First-principles data

1. amorphous InGaZnO4 (a-InGaZnO4), O atom (of those within 4 Å) whose 1s level changes most at an O vacancy (charge 0): LAK with a full core hole on r2SCAN geometries (remark: such values missed their lab check; a learned potential made the glass; some sites may ionize in a larger cell; some sites include a lasting rearrangement of the glass) shift in the O K-edge onset energy relative to the same atom in the defect-free structure, highest value among 64 sites 0.45 eV, spread (1 s.d.) of the X-ray absorption onset shift at the oxygen K edge among 64 sites 0.35 eV, mean change in the oxygen K-edge X-ray absorption onset energy of the same atom on introducing the defect (3 sites coordinated to 2 Ga and 1 Zn) -0.27 eV, mean change in the oxygen K-edge X-ray absorption onset energy of the same atom on introducing the defect (6 sites coordinated to 1 Ga and 2 Zn) -0.16 eV, mean change in the oxygen K-edge X-ray absorption onset energy of the same atom on introducing the defect (6 sites coordinated to 2 In and 1 Ga) -0.25 eV, shift of the onset of the O K-edge absorption (relative to the same atom without the defect, mean over the 8 sites where it's bonded to 2 In, 1 Ga and 1 Zn) -0.31 eV
2. the gas-phase reaction AlH2(CH2CHCH2) → AlH(CH2CHCH2) + H: a collision-limit estimate on ωB97M-V//PBE0-D3(BJ) with Lindemann falloff (remark: not checked against measurements) log k upper limit (base 10, k in s⁻¹) at 300 °C and 100 Pa N2 -15.3
3. wurtzite GaN, V_Ga defect, lowest-energy configuration for each charge state: DD-r2SCAN (remark: the spin is unsure; not checked against measurements) lowest principal elastic dipole moment at charge +1 and E_F = E_v (positive sign: defect expands the lattice) 7.1 eV, second-largest principal value of the elastic dipole tensor P_ij at q = +1 with the Fermi level at the valence band edge (positive sign for expansion) 9.1 eV, maximum principal elastic dipole, charge +1, E_F − E_VBM = 0 (positive for expansion) 9.1 eV
4. c-C(O)CCHCHCHCCH2CH2/Rh(211): rev-vdW-DF2 d(O_ads–Rh_surf), shortest 2.19 Å, d(C_ads–Rh_surf), shortest 2.03 Å, O-C bond length of the adsorbed species 1.29 Å, d_max(C-C) within the adsorbate 1.55 Å
5. bare, unpassivated (100) TiN, surface Ti atom (bonded to 5 N, and to Cl of the adsorbate; level with the adsorbate-free surface's top heavy atom) beside reacted SiMe3Cl (split into C3H9Si (on N and Ti) and Cl (on Ti)), adsorption density 0.86 nm⁻²: r2SCAN on r2SCAN+rVV10 geometries (remark: other products may be lower) Ti Bader charge (ground state) 1.91 e, QTAIM charge of Ti in the presence of the core hole, including the hole's charge 1.53 e
6. isolated slab with 12 metal-atom layers built from bulk ferroelectric Pca21 Hf0.5Zr0.5O2 in the (101) orientation, spontaneous polarization along c, Hf and Zr on alternating atomic planes, 1 × 2 lateral cell, positive face gains and negative face loses 1 O²⁻ per 74 Å²: r2SCAN+rVV10 (remark: not checked against measurements) interlayer spacing between cation layers 7 and 8 (numbered from the positively polarized surface) 1.810 Å, interlayer spacing between cation layers 8 and 9 (numbered from the positively polarized surface) 1.824 Å, interlayer spacing between cation layers 9 and 10 (numbered from the positively polarized surface) 1.809 Å, interlayer spacing between cation layers 10 and 11 (numbered from the positively polarized surface) 1.882 Å, interlayer spacing between cation layers 11 and 12 (numbered from the positively polarized surface) 1.670 Å
7. AbC AcB-stacked antiparallel bilayer SnS2, bottom-up stacking notation, uppercase anions, clamped-ion calculation in an external out-of-plane field D/ε0 (up is positive): HSE06 on r2SCAN+rVV10 geometries (remark: not checked against measurements) area-normalized OOP electronic polarizability over ε_0 (slope of the potential step ΔV vs. applied field) 9.41 Å
8. cubic Y2O3, manganese-for-yttrium substitution, most favourable atomic arrangement for each defect charge: DFT-HSE06 (remark: the supercell may bias an open shell's anisotropy; not checked against measurements) lowest principal elastic dipole moment at charge 0 (positive sign: defect expands the lattice) -15.8 eV, middle principal value of the elastic dipole tensor P_ij at q = 0 (positive = expands the crystal) -8.2 eV, largest eigenvalue of the defect force-dipole tensor at charge 0 (positive when the defect expands the lattice) -6.2 eV
9. zinc-blende BP (F-43m), O_P defect, charge state +1, free-carrier scattering neglected, defect concentration 1 × 10²⁰ cm⁻³: PBEsol (partly with r2SCAN force constants) + T-matrix and Boltzmann transport (remark: the same calculation in r2SCAN missed its lab check on dopants that give free carriers) average rate of phonon scattering by defects at 1.5 THz 0.13 ns⁻¹, average rate of phonon scattering by defects at 2 THz 0.41 ns⁻¹, average rate of phonon scattering by defects at 3 THz 2.3 ns⁻¹, average rate of phonon scattering by defects at 4 THz 8.5 ns⁻¹, average rate of phonon scattering by defects at 6 THz 71 ns⁻¹, average rate of phonon scattering by defects at 8 THz 85 ns⁻¹
10. a-In–Ga–Zn–O with cation ratio In:Ga:Zn = 2:1:2, O atom (bonded to 3 In and 1 Zn; 3.03 Å from the defect) at an O vacancy (charge 0; the missing O was bonded to 2 Ga and 1 Zn; nearest metals Ga at 1.4 Å, Ga at 1.7 Å, Zn at 2.0 Å, Zn at 3.0 Å and In at 3.2 Å): DFT-r2SCAN (remark: not checked against measurements; a learned potential made the glass; with the core hole its sign may differ) initial-state ΔBE(O 1s) vs. the O mean in the defect-free film 0.06 eV, initial-state contribution to the O 1s binding energy shift, referenced to the same atom with no defect present -0.08 eV
11. first intermediate in Al–O bond rupture by aqueous HF2⁻ attack on an Al(OH)F(H2O)–OAl(OH)2(H2O) cluster representing Al2O3, 3 further explicit waters, etchant at 1 mol/L, a path on which the metal first binds the new group; at this point: with the bond whole and a new group other than water on the metal: ωB97M-V/SMD//B3LYP-D4 Wiberg bond index (WBI) for the Al-O bond to the departing group 0.37, intrinsic atomic orbital (IAO) charge on the Al center 1.51 e, leaving O atom charge (IAO) -0.91 e
12. appearance of Cl⁺ from gaseous SiClI2 under electron impact (co-products: SiI2 + 2 e⁻): r2SCAN-D4//ωB97X-D3(BJ) (remark: not checked against measurements) thermodynamic threshold energy at 0 K 16.22 eV
13. conversion of [MoO2(OH)2(H2O)] to [MoO2(C2H3O3)(OH)(H2O)] in water with uptake of C2H4O3 and release of H2O, ligand, in any protonation state: glycolate: PBE0-D3(BJ)/SMD//B3LYP-D4 with no outer waters (remark: not checked against measurements, and ωB97M-V/SMD's mean absolute error on binding constants is 8.1 log units) log K at 25 °C 0.9
14. reactant complex of the gas-phase reaction Ru(C6H6)(chd) + Si(O)(OSiH3)3 → Ru(cyclo[CH2CHCHCHCHCH])(C6H6) + Si(OH)(OSiH3)3, doublet; second reactant: a molecular model of a non-bridging oxygen, which is an Si-O radical; surface modeled: silica; chd: 1,3-cyclohexadiene: r2SCAN-D4//ωB97X-D3(BJ) (remark: not checked against measurements) H(298 K) − ΣH(free reactants, 298 K) -205.6 kJ mol⁻¹
15. amorphous SiO2 with 4.1 OH per nm², RuO4 adsorbed on a full inhibitor layer of butylphosphonic acid (bound by BuPO3H2 + OH* → PC4H10O3* + H2O; 3.4 per nm²), less one molecule per cell,, 1.45 nm² cell: transition-state theory on rev-vdW-DF2//r2SCAN+rVV10 (remark: not checked against measurements; one patch of a glass that a learned potential made; the slab has a lower form; with estimated vibrations) E_a(molecular desorption, 250 °C) in the Arrhenius rate law 0.34 eV, log10 of the molecular desorption rate constant in s⁻¹ at 150 °C 11.3, log10 of the molecular desorption rate constant in s⁻¹ at 250 °C 12.1, log10 of the molecular desorption rate constant in s⁻¹ at 350 °C 12.6
16. S-site CH substitutional in a freestanding trigonal-prismatic (2H) MoS2 monolayer: DFT-HSE06 (remark: not checked against measurements) formation energy when neutral (from graphite, H2 gas and α-S) 2.91 eV
17. hydroxylated α-Al2O3(0001) termination with 15.3 μ-OH/nm², Mo atom (in F4Mo; bonded to 4 F, and to 3 O of the surface) of the adsorbed product of the step O-H* + O-MoF5* → (O)2MoF4* + HF (earlier: MoF6 binds at O-H and loses F as HF), adsorption density 0.73 nm⁻²: r2SCAN on r2SCAN+rVV10 geometries (remark: the product may have lower forms; less sure, as electrons probably drifted into a level that the hole pulls down) QTAIM charge of Mo in the presence of the core hole, including the hole's charge 2.69 e, ΔN_Bader of the adsorbate (core-hole state minus ground state, overestimates charge transfer) 0.87
18. gaseous AsOCl3⁺, doublet, cation of: trichlorooxoarsenic: ωB97X-D3(BJ) lowest Hirshfeld spin population among the chlorine atoms 0.00, maximum Hirshfeld spin population on a single Cl atom 0.05
19. one bismuth atom on a suspended hexagonal BN single layer containing a double vacancy, at the energy maximum along the penetration reaction coordinate: r2SCAN+rVV10 sheet deformation energy 2.63 eV
20. beta-Si3N4 (P63/m), Ge on Si's site, charge -2, Ge relaxed off the site, like an interstitial beside a vacancy, no free-carrier scattering, 1e20 defects/cm³: HSE06 (partly with r2SCAN force constants) + T-matrix and Boltzmann transport (remark: the same calculation in r2SCAN missed its lab check on dopants that give free carriers; the defect's scattering is probably a little low; may not be converged in the phonon mesh; this method makes the pure crystal's conductivity far too high) κ_L (⊥ c, 300 K) 63.3 W m-1 K-1, lattice thermal conductivity along the c axis at room temperature 109 W m-1 K-1
21. F adatom on a freestanding h-BN monolayer: DFT-HSE06 (remark: the conduction band edge is a weakly bound state; such values missed their lab check) (0/−) defect level below the bottom of the conduction band 4.32 eV
22. polar dissociation of an isolated AsH2(SH) molecule to AsH(SH)⁺ and H⁻ by electron impact: CCSD(T)//ωB97X-D3(BJ) (remark: not checked against measurements) thermodynamic threshold energy at 0 K 10.18 eV
23. ZrO2 (Pca2₁), (001) thin film, -1% biaxial misfit strain, collective polarization reversal passing through the tetragonal structure: HSE06 on r2SCAN+rVV10 geometries (remark: not checked against measurements) ferroelectric switching energy barrier 42.6 meV per formula unit
24. hydrogenated amorphous silicon (a-Si:H) containing 10% hydrogen (H12Si108 supercell), reaction Si-H + H2 → Si-H + H2 of one molecule with one Si-H bond, at one 1.49 Å bond picked for a low transition state, with the attacked Si bonded to 2 H and 2 Si, and the leaving H to 1 Si: PBE0-D3(BJ) on r2SCAN+rVV10 geometries (remark: a learned potential made the glass) calculated band gap at Γ of the host cell before the molecule is added 2.33 eV, calculated E_g(Γ) of the cell in the reactant complex 2.33 eV, calculated E_g (supercell, Γ, product state) 2.33 eV
25. gas-phase dissociative ionization e⁻ + PdCl2(PMe3) → PdCl(PMe3)⁺ + Cl + 2 e⁻: ωB97M-V//ωB97X-D3(BJ) (remark: not checked against measurements) thermodynamic threshold energy at 0 K 10.43 eV
26. a-In–Ga–Zn–O with cation ratio In:Ga:Zn = 5:1:6, O atom (bonded to 2 In and 2 Zn; 2.84 Å from the defect) at an O vacancy holding two H (charge +2; as one H on metal and a hydroxyl; the missing O was bonded to 3 In; nearest metals In at 2.0 Å, In at 2.3 Å, In at 2.6 Å, In at 2.9 Å and In at 3.3 Å): HSE06 on r2SCAN geometries (remark: such values missed their lab check; a learned potential made the glass) oxygen-17 quadrupolar coupling C_Q -1.94 MHz
27. oxidation of the Si–Si bond in the silicon cluster model Si(SiH3)2(OH)–SiH3 by aqueous peracetic acid, stepwise oxidative pathway, 1 M etchant, 3 added explicit waters: PBE0-D3(BJ)/SMD//B3LYP-D4 (remark: this method missed its lab check; the change with temperature is unreliable) log10 of the per-bond transition state theory rate in s⁻¹ at 80 °C in 1 M etchant -1.6
28. decomposition of molecularly adsorbed CO to surface-bound C and O on the iridium (211) face with a pre-existing O adlayer of 3.7 atoms/nm², slab cell with a surface area of 1.09 nm²: rev-vdW-DF2 (remark: not checked against measurements) ΔE_rxn (species adsorbed separately) 1.91 eV
29. Re (P63/mmc), Cu in solid solution: DFT-r2SCAN (remark: this method missed its lab check on differences between solutes) activation energy for vacancy-mediated diffusion at equilibrium, referenced to the most stable site 4.92 eV
30. reaction Ti(CH3CH(CH3)O)4* → Ti(CH3CH(CH3)O)3* + CH3CH(CH3)O* on Si-terminated C54-TiSi2(111): harmonic transition-state theory on rev-vdW-DF2 (remark: this method missed its lab check on barriers) log10 k_fwd (s⁻¹) at 200 °C -0.9, log10 k_fwd (s⁻¹) at 300 °C 1.5, log10 k_fwd (s⁻¹) at 400 °C 3.2, log10 of the reverse reaction rate per site in s⁻¹ at unit coverages and 300 °C -1.8, common logarithm of the reaction probability per molecule striking the surface from the gas at 300 °C -4.3
31. Heusler LiPd2Ge: r2SCAN + Boltzmann transport with electron-phonon scattering (remark: this method missed its lab check; the lattice has imaginary phonons at 295 K in one or more functionals) resistivity due to electron-phonon scattering at 295 K 14.8 uOhm cm, carrier mean free path of the electrons at 295 K, as the ρλ product over the electron-phonon resistivity 5.32 nm
32. LaMg4Cu (P-62m), r²SCAN geometry: r2SCAN + Boltzmann transport with a constant mean free path (remark: this method missed its lab check; so anisotropic that a polycrystal's value can lie far from the mean) apparent carrier concentration from the magnitude of the mean Hall coefficient at 295 K 1.67 ×10²² cm⁻³, Hall mobility per nm of mean free path at 295 K 1.95 cm2/V·s